| Compound | Symmetry | Case | Method | Remark | Static dielectric constant |
|---|---|---|---|---|---|
| K$_{2}$NaGaAs$_{2}$ | Ibam, #72 | (001) plane strained biaxially by -1% | DFT (PBEsol) | doubtful | 13.5 |